Simulation summary

[DD-RSH-CAM] rhombohedral LaAlO3 (R-3c), Ag on Al's site: distance from the Ag atom to its nearest neighbour, O (charge +2) = 1.93 Å, displacement of the Ag atom from the lattice site (charge +2) = 0.00 Å, distance from the Ag atom to its nearest neighbour, O (charge +1) = 1.94 Å, displacement of the Ag atom from the lattice site (charge +1) = 0.00 Å, distance from the Ag atom to its nearest neighbour, O (charge 0) = 2.05 Å, displacement of the Ag atom from the lattice site (charge 0) = 0.00 Å
[hybrid DFT (HSE06)] YAG (YAG), interstitial Ag atom (remark: the guest may have taken a host atom's site; this charge state isn't settled): distance from the Ag atom to its nearest neighbour, O (charge -1) = 2.35 Å